At the Boltzmann equation in r²SCAN level, Mg₂Ge₃O₈ in #12 shows a Wigner coherence term as a fraction of the total lattice thermal conductivity at room temperature (r2SCAN, Boltzmann transport) of 2.52 %, a lattice thermal conductivity anisotropy ratio κ_max/κ_min at room temperature (BTE, r2SCAN) of 1.72, a minimum over directions of the r2SCAN lattice thermal conductivity (LTC) at room temperature of 14.3 W/(m K), an average phonon broadening relative to mode frequency at room temperature from the BTE with the r2SCAN functional of 1.39 % and an isotropic average of the lattice thermal conductivity tensor at room temperature (Boltzmann transport, r2SCAN meta-GGA) of 19.14 W/(m K).